r2SCAN+rVV10 with HSE06 band edges predicts that Fm-3m CrN(100) on Fm-3m NaBr(100) has a valence band lineup (CrN measured from NaBr) of 2.75 eV and a conduction band lineup (CrN measured from NaBr) of -0.964 eV. r2SCAN+rVV10 with HSE06 band edges predicts that Fddd Ag2SO4(011) on Fd-3m CoCr2O4(110) has a valence band lineup (Ag₂SO₄ measured from CoCr₂O₄) of -0.906 eV and a conduction band lineup (Ag₂SO₄ measured from CoCr₂O₄) of -1.60 eV. r2SCAN+rVV10 with HSE06 band edges predicts that a NaCl(100)/CsPbCl₃(100) heterostructure has a valence band lineup (NaCl measured from CsPbCl₃) of -2.74 eV and a conduction band lineup (NaCl measured from CsPbCl₃) of 2.39 eV. r2SCAN+rVV10 with HSE06 band edges predicts that a Gd₃NbO₇(100)/cubic ZrO₂(110) heterostructure (remark: 4f levels left out) has a valence band lineup (Gd₃NbO₇ measured from ZrO₂) of 0.352 eV and a conduction band lineup (Gd₃NbO₇ measured from ZrO₂) of -0.384 eV. r2SCAN+rVV10 with HSE06 band edges gives a Sr₃BiN(110)/BaSnO₃(110) heterostructure a valence band lineup (Sr₃BiN measured from BaSnO₃) of 3.31 eV and a conduction band lineup (Sr₃BiN measured from BaSnO₃) of 1.45 eV. r2SCAN+rVV10 with HSE06 band edges gives a Cu₃VSe₄(110)/BaMgF₄(010) heterostructure a valence band lineup (Cu₃VSe₄ measured from BaMgF₄) of 5.46 eV and a conduction band lineup (Cu₃VSe₄ measured from BaMgF₄) of -2.31 eV. r2SCAN+rVV10 with HSE06 band edges gives an AlAs(110)/hexagonal MoS₂(0001) heterostructure a valence band lineup (AlAs measured from MoS₂) of -0.0458 eV and a conduction band lineup (AlAs measured from MoS₂) of 0.488 eV. r2SCAN+rVV10 with HSE06 band edges gives F-43m ZnSe(110) on Pnma YScO3(100), fit 2 a valence band lineup (ZnSe measured from YScO₃) of 2.06 eV and a conduction band lineup (ZnSe measured from YScO₃) of -1.90 eV.